Calculated properties

the tetragonal V4MoIr5(110) surface [P4/mmm] (5.8 Å thick film) was studied in HSE06 hybrid DFT, where its work function equals 4.87 eV. hexagonal Zr6MnSn2 [P-62m] was studied in r2SCAN meta-GGA, where its density of states within about 0.4 eV of the Fermi level equals 0.961 states/eV per atom.